Computed values

crystal; space group; system; method; quadrupole coupling eQVzz/h of ⁶⁷Zn [MHz]; net spin on the atom (in its Voronoi cell) [electrons]
wurtzite ZnO; P63mc; Ag on Zn's site next to F on O's site, charge +1, spin 1/2, about Cs symmetry, nucleus: Zn with 4 O at 1.95 to 1.99 Å, 3.06 Å from the atom with the most spin, mean of 2 alike; r²SCAN on HSE06 geometries; -8.14; 0.008